Calculated properties

At the LAK on r2SCAN geometries level, an O atom (bonded to 2 In and 1 Ga; 3.50 Å from the defect) at interstitial H (charge -1; as a hydroxyl; nearest metals Ga at 2.4 Å, Ga at 2.4 Å, Zn at 2.6 Å, Zn at 3.1 Å and Zn at 3.1 Å) in amorphous InGaZnO4 (remark: such values missed their lab check; a learned potential made the glass; metals trap two of the electrons, and in HSE06 such forms are almost never as stable as charge +1; includes a lasting rearrangement of the glass) shows a ¹⁷O quadrupolar coupling constant C_Q of 4.74 MHz.